Task: estimate the r²SCAN+rVV10//rev-vdW-DF2 result for the conversion of adsorbed MoO₂Br₂ and adsorbed hydrogen into adsorbed MoO₂Br and adsorbed HBr on Mo(321) (remark: this method puts whole depositions too far uphill).
Answer: ΔEr (each adsorbed species calculated separately) 2.40 eV

Task: estimate the r²SCAN+rVV10 result for the reaction [C7H5O]* + HfCp(NMe2)3 → NMe2* + [C7H5O]Hf(C5H5)(NMe2)2* (HfCp(NMe2)3 = (cyclopentadienyl)tris(dimethylamido)hafnium) at a full inhibitor layer of benzaldehyde (bound by benzaldehyde → C7H5O* + ½ H2; 2.5 per nm²) on bare Ru(0001) (1.57 nm² cell) (remark: not checked against measurements; a surface atom is drawn up, over an unknown barrier).
Answer: reaction energy with the products still adsorbed, referenced to the separated reactants 1.17 eV